DFT results

derived from AMSET without the carriers' screening of phonons (r2SCAN's bands fitted to HSE06's, with spin-orbit coupling), and from the phonons' Boltzmann equation (r2SCAN) predicts that olivine-type Mg2GeSe4 has a peak p-type ZT at 900 K with the lattice thermal conductivity scaled from 300 K of 0.29.
DFT-r2SCAN predicts that the (001) Ni4SiB surface (P21/m) (spin-restricted) has a γ_surf of 2.21 J/m².
r2SCAN+U gives MnCs3O4 (I-42m) a ΔH_f of -1.73 eV per atom.
r2SCAN+rVV10 predicts that FeSbSe (P21/c) has a calculated density of 7.99 g/cc, an energy above the convex hull of competing phases of 81 meV per atom and a crystal binding energy relative to isolated atoms of 3.65 eV per atom. Measurements on it find a density of 7.65 g/cm³ (arsenopyrite type, 298 K, X-ray density).